DFT results

At the r2SCAN meta-GGA level, Fe₇Al (space group Fm-3m, #225) shows a formation energy of 0.0 eV/atom.
At the r²SCAN+U+rVV10 level, Cu₄Mo₅O₁₇ (space group P-1, #2) shows a formation energy of -1.6 eV/atom.
According to r2SCAN meta-GGA, Ba₂Sr(PO₄)₂ (space group R-3m, #166) has a formation energy of -3.1 eV/atom.
At the r2SCAN meta-GGA level, antiperovskite Mn₃SnN (space group Pm-3m, #221) shows a formation energy of -0.3 eV/atom.
At the r2SCAN meta-GGA level, PuGa₅ (space group Immm, #71) shows a formation energy of -0.3 eV/atom.
According to r2SCAN meta-GGA, CdGa₄As₄S (space group R3m, #160) has a formation energy of -0.5 eV/atom.
According to r²SCAN0, BaSr2(PO4)2 (space group R-3m) has a formation energy of -3.2 eV/atom.
According to r2SCAN meta-GGA, BaYF₅ (space group C2/c, #15) has a formation energy of -4.4 eV/atom.